Crystal & Symmetry & System & Functional & Result \\
\hline
ZrTi3O8 & P-4m2, No. 115 & biaxially strained by +1.2% in the (001) plane & DFT-PBE & lattice parameter a 3.907 Å; c lattice constant 9.839 Å; crystal density 4.011 g cm⁻³; average nearest-neighbor distance 1.983 Å; minimum distance from Zr to its nearest neighbors 2.040 Å; longest Zr–neighbour distance in the first coordination sphere 2.195 Å \\
B2 TiRu & Pm-3m, No. 221 & - & DFT-PBE & bulk elastic modulus 215 GPa \\
In2TeS & R-3m & - & PET-OMat-S (machine-learned potential) & formation energy -0.33 eV atom⁻¹ \\
PbSiO4 & Cmmm & - & DFT-PBE & average volume per atom 11.2 A^3/atom \\
Mg3CdF8 & Pm-3m, No. 221 & - & PET-MAD-S 1.6 (machine-learned potential) & average volume per atom 10.7 A^3/atom \\
SnMoSe4 & P-6m2, No. 187 & external pressure of 6 GPa & rev-vdW-DF2 & DOS at EF 0.331 states/eV per atom \\
YVGe3 & Cmmm, No. 65 & - & DFT-PBE & largest on-site spin moment 1.050 μB \\
BaCaTi2O6 & Pm, No. 6 & external pressure of 4 GPa & PET-OMat-S (machine-learned potential) & average volume per atom 12.3 A^3/atom \\
LuAlO3 & Cm, No. 8 & - & DFT-PBE & calculated direct gap Eg,dir 2.351 eV \\
TiSiO4 & P21 & - & rSCAN & average volume per atom 20.4 A^3/atom \\
Co2AgCu2 & R-3m, No. 166 & under biaxial strain of +2.4% in the (0001) plane, other dimensions fixed & DFT-PBE & average nearest-neighbor distance 2.544 Å; minimum distance from Cu to its nearest neighbors 2.584 Å; longest Cu–neighbour distance in the first coordination sphere 2.819 Å \\
AgSbSe2 & P4/mmm, No. 123 & - & DFT-PBEsol & average volume per atom 22.6 A^3/atom \\